Simulation summary

1. trigonal MgHg₅Se₄Te₂ [P3m1], +2% biaxial strain parallel to (0001): GGA-PBEsol min. optical phonon freq. at Γ (imag. as negative) 15.21 cm^-1
2. Hf3Mn2In [Cmmm]: GGA-PBEsol min. optical phonon freq. at Γ (imag. as negative) 51.08 cm^-1
3. cubic ordered Sn₀.₃₇₅Si₀.₆₂₅ [P4̄3m]: HSE min. optical phonon freq. at Γ (imag. as negative) 75.85 cm^-1
4. Ag2SnSeTe2 [Cmc21]: GGA-PBEsol min. optical phonon freq. at Γ (imag. as negative) 20.97 cm^-1
5. tetragonal AuCu₃Zn₄ [P4/mmm], applied [100]–[001] shear of +3%: GGA-PBEsol min. optical phonon freq. at Γ (imag. as negative) 80.78 cm^-1
6. Mg6IrRh2Cu3 [C2/m]: r²SCAN min. optical phonon freq. at Γ (imag. as negative) 53.69 cm^-1
7. rhombohedral Be₃Cd₂Zn₂Te₇ [R3m]: PET-OMAD-S (machine-learned potential) min. optical phonon freq. at Γ (imag. as negative) 21.19 cm^-1, mean κ_lat (T = 300 K) 6.561 W m⁻¹ K⁻¹, phonon thermal conductivity perpendicular to the c-axis at 300 K 7.644 W m⁻¹ K⁻¹, lattice contribution to the c-axis thermal conductivity at 300 K 4.394 W m⁻¹ K⁻¹, κl,avg (300 K, no isotope scattering) 6.875 W m⁻¹ K⁻¹
8. tetragonal IrSi [P4/nmm]: DFT-LDA min. optical phonon freq. at Γ (imag. as negative) 87.56 cm^-1